Calculated properties

1. MgRuO4, (001) thin film, ca. 10 Å thick, in the ordered crystal's own setting, outermost O sites occupied by S: DFT (PBEsol) mean distance to the nearest neighbour 1.928 Å, height between the outermost atoms 10.76 Å, distance from a replaced site to the nearest atom of the rest of the film 2.131 Å